First-principles data

Crystal & Case & Functional & Remark & Result \\
\hline
interfacial W in the Ir(111)/Al$_2$O$_3$(0001) coincidence interface (alpha polymorph of Al$_2$O$_3$, Al-terminated) & most compressed Ir site substituted (one solute per 0.77 nm²), 3:1 commensurate cells, misorientation 30°, Al$_2$O$_3$ strains -1.1% and -1.1% & r2SCAN & not checked against measurements; an idealized interface, with no sites tried inside the Al2O3; the cell's two interfaces act on each other across the thin layer & solute binding energy relative to a substitutional site in bulk Ir, negative if bound -0.40 eV \\
Ge at the Σ5 (001) twist grain boundary in fcc Ir & one impurity atom per 0.74 nm² & r2SCAN & this method missed its lab check & lowest segregation energy, referenced to a substitutional site in bulk Ir (negative values favour segregation) -0.84 eV \\
Ag at the Ir(111)/α-quartz SiO$_2$(0001) coincidence interface with O-terminated SiO$_2$ & most compressed Ir site substituted (one solute per 0.83 nm²), 13:4 commensurate cells, misorientation 13.9°, SiO$_2$ strains -0.4% and -0.4% & r2SCAN & not checked against measurements; an idealized interface, with no sites tried inside the SiO2; the partner has distorted & solute binding energy relative to a substitutional site in bulk Ir, negative if bound 0.20 eV \\